DFT results

| compound | space group | system | method | remark | result |
|---|---|---|---|---|---|
| ReNi5Al | P4/mmm | on the lattice of MnNi5Al | DFT (PBEsol) | - | density of electronic states g(E) within roughly 0.4 eV on either side of the Fermi level 0.876 states/eV per atom; shear modulus (VRH average) 68.14 GPa; VRH Young's modulus 185.1 GPa; elastic stiffness c11 298.8 GPa; elastic stiffness c12 235.8 GPa; elastic stiffness c13 183.2 GPa |
| LaY5Bi6 | #12 | ε_[100] = -2.4%, uniaxial | DFT (PBEsol) | - | V/N 31 Å³ per atom |
| YPdGeSi | #63 | (010) in-plane biaxial strain of +0.5% | WC | - | density of electronic states g(E) within roughly 0.2 eV on either side of the Fermi level 0.320 states/eV per atom |
| KSbI4 | #12 | - | MACE-MPA-0+D3(BJ) (machine-learned potential) | - | V/N 43 Å³ per atom |
| ZnLa2C2 | #139 | - | MACE-MPA-0 (machine-learned potential) | - | ΔE_f 0.0 eV atom⁻¹ |
| Cr4HfSe8 | #164 | - | HSE06 hybrid DFT | - | maximum spin magnetic moment on a single atom 3.141 μ_B |
| PbSiO4 | #216 | - | GW (G0W0 from HSE06) | - | computed bandgap 4.5 eV |
| BaSrHfS4 | #65 | (001) in-plane biaxial strain of +1% | HSE06 hybrid DFT | - | V/N 27 Å³ per atom |
| Fe6GaTl | #123 | (001) in-plane biaxial strain of -0.75% | HSE06 hybrid DFT | - | density of electronic states g(E) within roughly 0.2 eV on either side of the Fermi level 0.351 states/eV per atom; spin polarisation of the electronic states near the Fermi level -28.01 %; maximum spin magnetic moment on a single atom 2.981 μ_B |
| BaHgGe | P63/mmc | on the lattice of BaHgSn | HSE06 hybrid DFT | doubtful | density of electronic states g(E) within roughly 0.2 eV on either side of the Fermi level 0.041 states/eV per atom |
| Rb2GeBr3Cl2I | #1 | - | rMGGAC | - | computed bandgap 1.0 eV |
| Ti2RuGe2 | P4/mbm | - | HSE12 | - | computed bandgap 0.0 eV |
| ordered TiSi0.5Ge0.5O4 | #119 | - | TASK | - | computed bandgap 3.4 eV |
| Sc4As3P | Pm-3m | - | HSE06 hybrid DFT | doubtful: it includes the strain energy of another functional's geometry | ΔE_f -1.6 eV atom⁻¹ |
| HfZr2Ni4Ge2Si2 | #71 | - | HSE06 hybrid DFT | - | density of electronic states g(E) within roughly 0.4 eV on either side of the Fermi level 0.276 states/eV per atom |
| C8H8OSe2 | #2 | under an applied pressure of 1 GPa | r2SCAN+D3(BJ) | doubtful | electron effective mass m* 4.06 m_e |
| Ag2NiAu | #123 | under an applied pressure of 6 GPa | TPSS | - | mean Fermi speed 4.854 10⁵ m/s |
| Ti6HfAl | P-6m2 | - | PET-OMAD-S (machine-learned potential) | - | ΔE_f -0.1 eV atom⁻¹ |
| ordered K0.5Na0.5Mg0.5Cd0.5Bi | #25 | - | MACE-MPA-0 (machine-learned potential) | without LO-TO splitting | highest Γ-point phonon frequency 194 1/cm |
| ordered Cd0.75Mg0.25S0.5Se0.5 | #65 | - | SCAN | doubtful: the gap is so narrow that the bands may be crossed or inverted | computed direct band gap 0.070 eV |
| C6H10N4O | #2 | under an applied pressure of 1 GPa | HSE06+D3 | - | mass per unit volume 1.388 g/cm3; mean nearest-neighbour distance 1.116 Å; shortest center-to-vertex distance in the N coordination polyhedron 1.011 Å; maximum first-shell bond length around nitrogen 1.163 Å; volume change -12.00 % |
| K3AlF6 | Fm-3m | started as Immm | DSH | - | computed bandgap 12.9 eV |
| CaAsO3 | #148 | - | Hartree-Fock | - | computed bandgap 8.8 eV |
| ZnMoN2 | P63/mmc | - | DFT-LDA | - | computed bandgap 0.2 eV |